With DFT-r2SCAN, we obtain for CaCd2P2 (P-3m1) (temperature: 300, carriers: electrons, doping: 19) an AMSET n-type PF_best/PF_worst at 300 K and the optimal doping for the best axis of 10.8, a zT_max (n-type, 300 K, assumed κ_lat) of 0.20, an electron DP constant of 4.2 eV, a high-frequency dielectric constant used as input to AMSET of 9.9 and a static dielectric constant εs (AMSET input) of 20.0. With DFT-r2SCAN, we obtain for SnCa6O8 (Fm-3m) (temperature: 300, carriers: electrons, doping: 19) an AMSET n-type PF_best/PF_worst at 300 K and the optimal doping for the best axis of 1.0, a zT_max (n-type, 300 K, assumed κ_lat) of 0.09, an electron DP constant of 1.6 eV, a high-frequency dielectric constant used as input to AMSET of 3.4, a static dielectric constant εs (AMSET input) of 11.0 and an effective PO phonon energy ħω_PO of 69 meV. Calculations on Be4Te3Se (P-4m2) (temperature: 300, carriers: electrons, doping: 19) with DFT-r2SCAN yield an AMSET n-type PF_best/PF_worst at 300 K and the optimal doping for the best axis of 1.7, a zT_max (n-type, 300 K, assumed κ_lat) of 0.18, an electron DP constant of 1.9 eV and a high-frequency dielectric constant used as input to AMSET of 6.6. With DFT-r2SCAN, we obtain for HfPbS3 (Pnma) (temperature: 300, carriers: electrons, doping: 19) an AMSET n-type PF_best/PF_worst at 300 K and the optimal doping for the best axis of 43.8, a zT_max (n-type, 300 K, assumed κ_lat) of 0.15, an electron DP constant of 2.2 eV and a high-frequency dielectric constant used as input to AMSET of 8.1. Calculations on La2Sr2O5 (Cmce) (temperature: 300, carriers: electrons, doping: 19) with DFT-r2SCAN yield an AMSET n-type PF_best/PF_worst at 300 K and the optimal doping for the best axis of 5.0, a zT_max (n-type, 300 K, assumed κ_lat) of 0.14, an electron DP constant of 1.8 eV, a high-frequency dielectric constant used as input to AMSET of 4.2, a static dielectric constant εs (AMSET input) of 30.1 and an effective PO phonon energy ħω_PO of 56 meV. With DFT-r2SCAN, we obtain for MgKP (P4/nmm) (temperature: 300, carriers: electrons, doping: 19) an AMSET n-type PF_best/PF_worst at 300 K and the optimal doping for the best axis of 1.3, a zT_max (n-type, 300 K, assumed κ_lat) of 0.13, an electron DP constant of 3.3 eV, a high-frequency dielectric constant used as input to AMSET of 5.3 and a static dielectric constant εs (AMSET input) of 10.1.